Simulation summary

r2SCAN predicts that gamma-MgH2 (space group Pbcn) (+1.6% uniaxial strain along [010]) has a calculated direct band gap of 4.566 eV.

LDA+U gives KVBr6 (space group F-43m) (remark: doubtful: the gap is so narrow that the bands may be crossed or inverted) a calculated direct band gap of 0.125 eV.

HSE06+D3 gives CFN (space group P4/nmm) a calculated direct band gap of 7.305 eV.

HSE06+D3 predicts that C14H12O8S4 (space group P-1) (-2% biaxial strain in the (001) plane) has a calculated direct band gap of 1.625 eV.